Mn2Fe2GeN5 in C2, No. 5 by r2SCAN -> volume 11.2 Å³/atom
Cs4CdSb2 in P63/mmc, No. 194 by PBE -> volume 58.6 Å³/atom
Th2VS5 in Pbam, No. 55 by r2SCAN -> volume 20.6 Å³/atom
Ni4BeB in I422, No. 97 by r2SCAN -> volume 8.8 Å³/atom
MgFeO2(OH) in P3m1, No. 156 by r2SCAN+rVV10 -> volume 10.5 Å³/atom
NaScS2 in R-3m, No. 166 by PBE -> volume 20.4 Å³/atom
SmPtGe in Pnma, No. 62 by PBE -> volume 20.5 Å³/atom
YZrAu2 in Fm-3m, No. 225 by PBE -> volume 21.7 Å³/atom